DFT results

At the DFT-r2SCAN level, Hf2V3Co in R-3m shows a modulus of rigidity of 69 GPa and a modulus of elasticity in tension of 183 GPa.